Computed values

single Cu atom adsorbed on Ag(110) by r²SCAN+rVV10 => distance to the nearest Ag atom (at its lowest site) 2.48 Å, height above the clean surface's outermost atom (at its lowest site) 0.98 Å, Bader charge (at its lowest site) 0.04 e, magnitude of its Hirshfeld spin moment (at its lowest site) 0.00 μB
Ag/Ag(2 ML)/Mo(110) (single adatom, pseudomorphic film) by r²SCAN+rVV10 (remark: the added element's arrangement is assumed) => distance to the nearest Ag atom (at its lowest site) 2.74 Å, height above the clean surface's outermost atom (at its lowest site) 2.00 Å, Bader charge (at its lowest site) 0.00 e, magnitude of its Hirshfeld spin moment (at its lowest site) 0.00 μB